DFT results

Formula; Space group; Case; Method; Remark; Result
ordered Zr0.5Ti0.5Al; P4/mmm, no. 123; -; PET-OMat-S (machine-learned potential); -; maximum zone-centre vibrational frequency of the computational cell 301.3 cm-1
MgSnF6; Fm-3m; at 4 GPa; optB88-vdW; -; volume 15.2 Å³ per atom
Co2 Mg1 O6 Sr3; C2, no. 5; -; r²SCAN+rVV10; not the ground state; calculated band-gap energy 0.58 eV
Ga2 Sc3 Zn1; P4/mmm, no. 123; -; rVV10; -; electronic DOS in a window of about ±0.2 eV centered on the Fermi energy 0.611 states/eV per atom
ordered K0.5Rb0.5F2; Cmmm, no. 65; -; HSE06; -; calculated band-gap energy 0.00 eV
CuPd2In; Fm-3m; on the lattice of HfPd2In; r2SCAN; without LO-TO splitting; top zone-centre optical mode 129 cm-1
In4Sn2TeS; I-4; on the lattice of Ga4Sn2TeS; MN15; -; calculated band-gap energy 2.15 eV
Mg1 Sn1 Te2; R-3m, no. 166; under 1.5 GPa; LDA; -; volume 27.6 Å³ per atom